Q: What does PBEsol give for iridium substituting for gallium in Ti2GaC MAX phase [P63/mmc, no. 194] (substituted fraction x = 1/8)?
A: The energy of substitution is 1.13 eV.

Q: What does HSE06 give for ScAl5N6 [P31m, no. 157]?
A: The computed smallest direct gap is 5.246 eV and the hole effective mass mh* harmonically averaged over directions is 1.072 m0.

Q: What does HSE06 give for a Pt4PdZn5(110) slab [P4/mmm, no. 123] (8.0 Å thick)?
A: The work function is 4.50 eV.

Task: estimate the r2SCAN result for Ta2V2C3 [C2/m, no. 12].
Answer: volume 11.3 A^3/atom